{"formula": "CO2", "sg": "Pna2_1", "xc": "r²SCAN", "bulk elastic modulus [GPa]": 149, "lab value": "CO2 (I, Pa-3): bulk modulus 6 GPa (high-pressure phase, zero-pressure value)"}
{"formula": "ordered BeCd0.5Zn0.5Te2", "sg": "P3m1", "xc": "GGA-PBEsol", "bulk elastic modulus [GPa]": 51}